Task: estimate the r²SCAN+rVV10 result for wurtzite-phase AlN in which 25% of the cations are replaced by magnesium and 25% by hafnium, with the substituents filling entire cation columns along the polar axis (supercell of Al24Mg12Hf12N48, σij = 0 for all components).
Answer: mean basal-plane Born effective charge of N (⊥ c) -2.66 e and mean Z*∥(N), parallel to c -2.98 e